1. NbWS4 in R3m, rhombohedral, Nb_W[0] (site 1 of 2), 36-atom cell, from the pure elements: optB88-vdW (remark: doubtful: it includes the strain energy of another functional's geometry) defect formation enthalpy ΔHf -0.77 eV
2. 1T-TiSe2, Mo_Ti, 1 in 9: HSE03 total spin moment ms of the cell 2.634 Bohr magnetons, maximum site-projected spin moment 1.869 Bohr magnetons